Q: What does r2SCAN+rVV10 give for anatase TiO₂(101) with 2.6 HBr per nm² adsorbed on the clean surface (A = 1.16 nm² per surface cell) (remark: from a provisional projection)?
A: The average O-Ti back-bond ICOHP before surface modification (bonds that stay intact, surface O that receives 1 added H) is -5.92 eV and the ⟨ICOHP⟩ of intact O–Ti backbonds, after modification, surface O with 1 added H is -3.80 eV.